First-principles data

compound & space group & case & method & DOS near E$_{F}$ (about ±0.2 eV) [states/eV per atom] & mean carrier speed at the Fermi energy [10⁵ m/s] & strain energy E$_{s}$ [meV per atom] & tension-positive uniaxial stress [GPa] \\
\hline
CuS & P4$_{2}$/mmc, no. 131 & ε_[110] = -3%, uniaxial & r2SCAN & 0.387 & 6.277 & 0.063 & -0.049 \\